Computed values

r2SCAN run on amorphous InGaZnO4, O atom (bonded to 1 Ga and 3 Zn; 2.77 Å from the defect) at an O vacancy holding one H (charge +1; as H on metal; the missing O was bonded to 3 In and 1 Zn; nearest metals Zn at 1.9 Å, In at 2.0 Å, In at 2.4 Å, In at 2.4 Å and Ga at 3.5 Å) (remark: such values missed their lab check; a learned potential made the glass) finished: ¹⁷O NMR quadrupolar coupling parameter C_Q = -3.26 MHz, electric-field-gradient (EFG) asymmetry η = 0.56